Computed values

At the HISS level, the Al-decorated O vacancy (2 adjacent Hf replaced with 2 Al) in the vicinity of the a-HfO2-on-a-In2O3 interface (1.0 Å into the amorphous HfO2 from interface 1) (remark: one site in one model; shallow levels aren't counted) shows an equilibrium charge state for EF = E_VBM of a-In2O3 of 2 e and a thermodynamically stable charge state for EF at the a-In2O3 CBM of 0.00 e.